DFT results

Formula & Space group & System & Method & Remark & Surface energy [J/m²] \\
\hline
AcCu3 & Pnma & (010) surface & r2SCAN+rVV10 & - & 1.17 \\
(01$\bar{1}$2) SrLa$_{3}$Al$_{2}$Ir$_{2}$O$_{12}$ surface & R$\bar{3}$ & - & DFT (r2SCAN) & - & 1.55 \\
MnAl2O5 & Cc & (100) surface & DFT (r2SCAN) & may be polar & 1.78 \\
(100) Ti$_{13}$Pt$_{19}$N$_{6}$ surface & Pm$\bar{3}$m & - & DFT (r2SCAN) & - & 1.85 \\
(210) FeAl surface & P4/mmm & - & DFT (r2SCAN) & - & 2.06 \\
(10$\bar{1}$1) CsLuO$_{2}$ surface & R$\bar{3}$m & - & r2SCAN+rVV10 & - & 0.67 \\
(310) YSn$_{4}$ surface & I4/m & - & DFT (r2SCAN) & perhaps lowered by a distortion & 0.51 \\
(213) scheelite-type YVO$_{4}$ surface & - & - & DFT (r2SCAN) & - & 1.07 \\
Gd8MnGa7O24 & P21/c & (11-1) surface & DFT (r2SCAN) & - & 1.50 \\
(10$\bar{1}$1) LaOs$_{2}$B$_{2}$ surface & P6$_{2}$22 & - & r2SCAN+rVV10 & - & 1.98 \\
(001) HfCd surface & P4/mmm & - & DFT (r2SCAN) & - & 0.87 \\
Hf10Ge7 & P-31m & (2-1-11) surface & DFT (r2SCAN) & - & 1.81 \\